Computed values

Ti2GeSi3 in Pmmn, dilute Nb solute / r²SCAN / heat of solution of Nb on Ti's site -1.16 eV / heat of solution of Nb on Ti's site at saturation 0.34 eV / change of volume by one atom of Nb on Ti's site 1.9 Å³